aqueous [Hg(CH2N5)(OH)(H2O)2] (seesaw, singlet, ligand bound by 1 ring N; ligand, in any protonation state: 5-aminotetrazolate) was studied in B3LYP-D4/C-PCM with 12 explicit outer waters, where its mean length of the bonds between Hg and the ligand's endocyclic N equals 2.064 Å, its average Hg–O(hydroxide) bond length equals 2.013 Å, its average mercury–water bond length equals 2.734 Å, its number of hydrogen bonds donated to outer-sphere water molecules equals 5 and its H-bond count with outer waters (solute as acceptor) equals 5.